Within DFT-r2SCAN, Zn₄TeSe₂S(110) surface (I4̄2m) is found to have a surface energy of 0.40 J m-2.
Within r2SCAN+rVV10, the (31-1) surface of Ag3InI6 (C2) is found to have a surface energy of 0.20 J m-2.
The (211) surface of Cu24Al5 (I-43m) was studied in DFT-r2SCAN, where its surface energy equals 1.67 J m-2.
The (20-23) surface of Sc2MgO (P63/mmc) was studied in DFT-r2SCAN, where its surface energy equals 1.20 J m-2.
Within DFT-r2SCAN, Au₅Ba₈(111̄) surface (C2/m) is found to have a surface energy of 0.34 J m-2.
Within DFT-r2SCAN, the (111) surface of Ti3TlN (Pm-3m) is found to have a surface energy of 1.76 J m-2.
Within DFT-r2SCAN, Co₃Nb₂Ge(213̄0) surface (P6₃/mmc) is found to have a surface energy of 2.49 J m-2.
Al₅Ca(213̄1) surface (P6/mmm) was studied in r2SCAN+rVV10, where its surface energy equals 1.02 J m-2.
Within DFT-r2SCAN, Pt₂V₄CN(0001) surface (P3̄m1) is found to have a surface energy of 2.34 J m-2.
Within DFT-r2SCAN, TiZr₃Sr₄O₁₂(011) surface (P2₁) is found to have a surface energy of 1.29 J m-2.
Within DFT-r2SCAN, In₃CuPd₂Er₃(101̄1) surface (P6̄2m) is found to have a surface energy of 1.32 J m-2.
InNbTe₂O₈(120) surface (Pca2₁) was studied in r2SCAN+rVV10, where its surface energy equals 1.06 J m-2.